Calculated properties

According to r²SCAN molecular dynamics, the recoil ejection of CH3 from the surface of α-cristobalite SiO2(101) with 2.4 OSiMe3 and 2.4 OH per nm² (kick along the outward normal to the group CH3 as a whole, which has 1 C-Si bond to the surface and whose C lies 1.00 Å below the highest atom, 1.63 nm² cell at 0 K, one trajectory after a recoil of 5.055 eV) has an E_kin,⊥(CH3) at t = 6.68 fs of 4.13 eV, an E_kin,⊥(CH3) at t = 14.52 fs of 2.61 eV, an E_kin,⊥(CH3) at t = 24.44 fs of 1.36 eV, an E_kin,⊥(CH3) at t = 39.26 fs of 0.65 eV, an E_kin,⊥(CH3) at t = 58.76 fs of 0.38 eV and an E_kin,⊥(CH3) at t = 82.76 fs of 0.30 eV.
At the RPBE//rev-vdW-DF2 level, COOH adsorbed on O-precovered Ru(0001) with 11.8 O atoms per nm² (1.02 nm² cell) (remark: the same calculation in rev-vdW-DF2 missed its lab check on clean surfaces) shows a formation energy taking H2O(g), CH4(g) and H2(g) as reference states of 2.86 eV and an adsorption energy relative to that on the clean surface (positive = destabilized) of 0.98 eV.
According to CCSD(T)//ωB97X-D3(BJ), the gas-phase ion-pair formation e⁻ + BiS → Bi⁺ + S⁻ + e⁻ (remark: not checked against measurements; an atom's spin-orbit lowering may be too small) has a thermochemical threshold at 0 K of 8.44 eV.
At the r²SCAN+rVV10 level, the reaction Si-N + HF → Si-F + H-N of one molecule with one Si-N bond in a-SiBCN containing 8 at.% H (Si28B24N54C8H10 cell) (at one 1.67 Å bond picked as typical, with the attacked Si bonded to 3 N and 1 C, and the leaving N to 3 Si at angles of 124° and 140° to the bond, in the product) (remark: the glass is a bond-switching model; other bonds change too; the molecule falls apart with no barrier; the attacked bond doesn't fully break) shows a d(Si–N) between the attacked and leaving atoms of 1.82 Å, a distance between the attacked Si and the F of the molecule of 1.74 Å, an interatomic distance between the reacting molecule's F and the migrating H of 2.15 Å and an interatomic distance between the departing N and the migrating H of 1.05 Å.
At the r2SCAN level, a (100)-oriented surface of tetragonal In (indium) in #139 (body-centred tetragonal structure, 16.1 Å slab, relaxed in the 1×1 cell, cut between atomic planes 1.61 Å apart) (remark: in r2SCAN the structure is unstable, or nearly so, even before it's strained) shows a WF of 4.0 eV. As measured, In (tetragonal, In type, I4/mmm) has a work function of 4.08 eV.
At the r²SCAN-D4//ωB97X-D3(BJ) level, the gas-phase dissociation AlHMeCl → AlHMe + Cl (remark: not checked against measurements) shows a bond dissociation energy (BDE) at 0 K of 5.13 eV.
According to HSE06 on r²SCAN geometries, an O atom (bonded to 3 In and 1 Ga; 3.44 Å from the defect) at an O vacancy holding one H (charge -1; as H on metal; the missing O was bonded to 2 In and 1 Zn; nearest metals In at 1.8 Å, In at 1.8 Å, Zn at 2.0 Å, Ga at 3.0 Å and Ga at 3.4 Å) in amorphous InGaZnO4 (cooled at 3 K/ps) (remark: such values missed their lab check; a learned potential made the glass; metals trap two of the electrons, and in HSE06 such forms are almost never as stable as charge +1) has a C_Q(¹⁷O) of -1.85 MHz.
At the r²SCAN+rVV10 level, a single Mo adatom on Cu(100) with Pb in a quarter of its top layer (remark: the adatom is metastable, as it's lower once it enters or rearranges the surface; functionals disagree on its spin; the added element's arrangement is assumed) shows a nearest-neighbor Cu distance at the lowest-energy site of 2.51 Å, an adatom height at the lowest-energy site, relative to the outermost atom of the clean surface of 1.12 Å, a net Bader charge at the lowest-energy adsorption site of 0.36 e and an adatom local spin magnetic moment, magnitude, by Hirshfeld analysis at the energetically most favourable site of 3.85 Bohr magnetons.
According to HSE06, N on O's site in amorphous In-Ga-Zn oxide (In:Ga:Zn = 4:1:1) (at an O site originally bonded to Ga at 1.98 Å, Zn at 2.05 Å, In at 2.11 Å, In at 2.21 Å, Fermi level at the conduction band minimum, against ½N2 and ½O2) (remark: a learned potential made the glass; not checked against measurements, and a related check on crystals missed; one site in one model; may include the glass's own relaxation) has an E_form, charge state -1 of 3.99 eV.
At the B2GP-PLYP-D3(BJ)//ωB97X-D3(BJ) level, the gas-phase dissociative ionization e⁻ + AsH2Ph → AsH2 + Ph⁺ + 2 e⁻ (remark: not checked against measurements) shows a thermochemical threshold at 0 K of 11.31 eV.
At the DD-PBE0 level, a substitutional fluorine impurity (F_O) in amorphous In-Ga-Zn-O of composition In:Ga:Zn = 2:3:1 (at an O site originally bonded to Ga at 1.91 Å, Zn at 1.95 Å, Zn at 1.98 Å, In at 2.20 Å) (remark: a learned potential made the glass; not checked against measurements; one site in one model; the ion has left its site, so it's more like an interstitial near a neutral vacancy; a lower form of another sort isn't counted) shows an Ec − ε(+1/−1) of 0.22 eV.
According to r2SCAN, the antipolar Pbca phase of HfO2 with In and Ta substituted on 3.12% and 3.12% of the cation sites, respectively (stress-free, one quasi-random Hf30InTaO64 cell) (remark: not checked against measurements) has a relative energy (polar Pca2_1 phase = 0) of -15.9 meV per formula unit.